According to r2SCAN+rVV10, Ta3MoSe2 (#99) has a mass density of 11.86 g/cm^3, an energy above the convex hull of competing phases of 68 meV atom⁻¹, an atomisation energy per atom of 6.57 eV atom⁻¹ and a density of states at the Fermi level of 0.87 per eV per atom.

According to r2SCAN, CoRh3 (#194) has a mass density of 11.54 g/cm^3, an energy above the convex hull of competing phases of 7 meV atom⁻¹, an atomisation energy per atom of 5.26 eV atom⁻¹ and a density of states at the Fermi level of 0.78 per eV per atom.

At the r2SCAN+rVV10 level, CsTaSe3 (#194) shows a mass density of 6.16 g/cm^3, an energy above the convex hull of competing phases of 15 meV atom⁻¹, an atomisation energy per atom of 4.61 eV atom⁻¹ and a density of states at the Fermi level of 0.30 per eV per atom.

At the PBE level, Na4SnSe4 (#114) shows a mass density of 3.46 g/cm^3, an energy above the convex hull of competing phases of -27 meV atom⁻¹ and an atomisation energy per atom of 2.93 eV atom⁻¹. Experimentally, Na4SnSe4 (tetragonal) has a density of 3.61 g/cm³ (single crystal, calculated from X-ray cell).

According to r2SCAN, Zn2AuGaO4 (#166) has a mass density of 7.99 g/cm^3, an energy above the convex hull of competing phases of 56 meV atom⁻¹, an atomisation energy per atom of 4.02 eV atom⁻¹ and a density of states at the Fermi level of 0.017 per eV per atom.

According to r2SCAN, SrRhSnF (#129) has a mass density of 6.53 g/cm^3, an energy above the convex hull of competing phases of 56 meV atom⁻¹, an atomisation energy per atom of 4.80 eV atom⁻¹ and a density of states at the Fermi level of 0.14 per eV per atom.

At the r2SCAN level, Cs2SnGeI6 (Fm-3m) shows a mass density of 4.51 g/cm^3, an energy above the convex hull of competing phases of 14 meV atom⁻¹ and an atomisation energy per atom of 2.59 eV atom⁻¹.

According to r2SCAN+U, NaCuFe2O4 (#164) has a mass density of 4.94 g/cm^3 and an energy above the convex hull of competing phases of 5 meV atom⁻¹.

According to r2SCAN, Fe4Co3Al (#229) has a mass density of 7.52 g/cm^3, an energy above the convex hull of competing phases of 116 meV atom⁻¹, an atomisation energy per atom of 4.70 eV atom⁻¹ and a density of states at the Fermi level of 0.82 per eV per atom.

According to r2SCAN, Y2NiAu (Fm-3m) has a mass density of 8.45 g/cm^3, an energy above the convex hull of competing phases of 89 meV atom⁻¹, an atomisation energy per atom of 4.66 eV atom⁻¹ and a density of states at the Fermi level of 0.71 per eV per atom.

At the r2SCAN+U level, CeLuPaO6 (#164) shows a mass density of 8.93 g/cm^3 and an energy above the convex hull of competing phases of 138 meV atom⁻¹.

At the r2SCAN level, TiTaC2 (#194) shows a mass density of 9.89 g/cm^3, an energy above the convex hull of competing phases of 93 meV atom⁻¹, an atomisation energy per atom of 7.77 eV atom⁻¹ and a density of states at the Fermi level of 0.45 per eV per atom.